| Compound | Symmetry | Functional | Mean atomic volume [A^3/atom] |
|---|---|---|---|
| CaSrSn2Se6 | #225 | SevenNet-l3i5 (machine-learned potential) | 29.4 |